zircon (ZrSiO<sub>4</sub>), substitutional Ru impurity at the Si site
functional: DD-RSH-CAM
distance from the Ru atom to its nearest neighbour, O (charge -3): 1.98 Å
displacement of the Ru atom from the lattice site (charge -3): 0.96 Å
distance from the Ru atom to its nearest neighbour, O (charge -4): 1.97 Å
displacement of the Ru atom from the lattice site (charge -4): 0.98 Å